Formula	Symmetry	System	Theory	Remark	Result
platinum gallium silicide (Pt2GaSi2)	P63/mmc, #194	neutral Ga vacancy	r²SCAN	-	total magnetic moment change ΔM upon vacancy formation 0.00 μB
Y3Pt2Zn3 intermetallic	Cmcm, #63	(010) surface	r²SCAN	-	vacuum work function 3.00 eV
La2BiN	P21/m	no spin	r²SCAN	-	E_f -1.50 eV per atom
Co3MnO8	P63mc	(10-10) surface	the study of adsorption in HSE06 (starting from r2SCAN's structures)	-	E_ads of OH (HSE06) 1.42 eV
AlSiCN	R3m, #160	-	HSE06	-	V/N 10.4 A^3/atom
indium bismuth arsenide (In16BiAs15)	I-43m, #217	-	r2SCAN+rVV10	-	αV/3 at 300 K (r2SCAN, full QHA) 5.2 10⁻⁶/K; r²SCAN fraction of the positive part of CTE(300 K) compensated by modes with γi < 0 28 %
Ti3Nb2Mo intermetallic	P21/m, #11	(101) surface	r²SCAN	-	surface energy σ 2.16 J m-2
Mg16NS15(111) surface	Fmm2, #42	-	r²SCAN	-	surface energy σ 0.62 J m-2
BiO(CH4N2)(CH4PO3N2)(CH5PO3N2)2(OH)2	P1, #1	gap: HSE06, wavelength: 589, thickness: 500	r2SCAN with independent particles and HSE06's gap, where absorption reaches 1 per μm	by direct transitions alone, 0.05 eV above the indirect gap	absorption onset (α = 1 μm⁻¹) 3.83 eV
lanthanum lutetium silver oxide (La7LuAg8O16)	R-3m, #166	-	B3LYP	-	V/N 19.6 A^3/atom
lanthanum hafnium fluoride (LaHf2F11)	Ibam, #72	-	r²SCAN	-	calculated density 5.36 g/cm³; energy relative to the most stable decomposition products 8 meV per atom; cohesion energy 6.07 eV per atom
Co6Al19 intermetallic	C2/m, #12	-	r²SCAN	-	mean energy for a set of vacant lattice sites 0.34 eV
GaAlTe3	Cc	-	HSE06	-	calculated Eg (direct) 1.84 eV
titanium palladium silicide (TiPd5Si)	P4/mmm, #123	-	PBEsol	-	bulk modulus 199 GPa
yttrium nitride (Y3N2)	R-3m, #166	(0001) surface	r2SCAN+rVV10	-	vacuum work function 3.62 eV
calcium lead platinum oxide (Ca7PbPt24O48)	Cmmm, #65	-	r²SCAN	-	bulk modulus 206 GPa